[HSE06] ScSbTe(001) surface [Pnma], 14.5 Å thick layer (remark: doubtful: it includes the strain energy of another functional's geometry): surface energy per unit area = 0.49 J/m2
[r²SCAN] V4W [R-3m], (10-11) surface, 10.6 Å film: surface energy per unit area = 2.99 J/m2
[r2SCAN+SOC] SrPtZn(010) surface [Pnma], 6.7 Å thick layer: surface energy per unit area = 0.93 J/m2
[r2SCAN+SOC] PtAu4(101) surface [I4/m], 6.9 Å thick layer (remark: doubtful: it includes the strain energy of another functional's geometry): surface energy per unit area = 1.30 J/m2